DFT results

According to SevenNet-0 (machine-learned potential), Ba2ZrTiO6 (Fm-3m) has a mixing energy relative to BaTiO3 and BaZrO3 in the Pm-3m structure of -3.606 meV/atom.